Si<sub>0.5</sub>Ge<sub>0.5</sub>(100)-(2×1):H surface (initially one H per dimer atom) with HCl added at a coverage of 3.3 nm⁻², recoil ejection of H from the surface, H atom 2.10 Å below the topmost atom, with 1 H-Ge bond to the surface, 3.337 eV recoil along the outward surface normal, 1.22 nm² cell, 0 K, single trajectory; r2SCAN molecular dynamics; greatest force pulling the H back 2.71 eV/Å; rise of the H at the greatest force 0.53 Å; angle of its flight from the normal (as the H comes clear) 30 degrees; kinetic energy of its lateral motion (as the H comes clear) 0.04 eV; kinetic energy of the slab (as the H comes clear) 0.02 eV; largest displacement in the slab (as the H comes clear) 0.06 Å
Si(111), with one H on each top Si atom, then modified (added H: 3.5 per nm²), recoil ejection of H from the surface, kick along the outward normal to the H atom, which has 1 H-Si bond to the surface and is outermost, 1.15 nm² cell at 0 K, one trajectory after a recoil of 4.112 eV; r2SCAN molecular dynamics; greatest force pulling the H back 2.74 eV/Å; rise of the H at the greatest force 0.80 Å; angle of its flight from the normal (as the H comes clear) 45 degrees; kinetic energy of its lateral motion (as the H comes clear) 0.20 eV; kinetic energy of the slab (as the H comes clear) 0.04 eV; largest displacement in the slab (as the H comes clear) 0.19 Å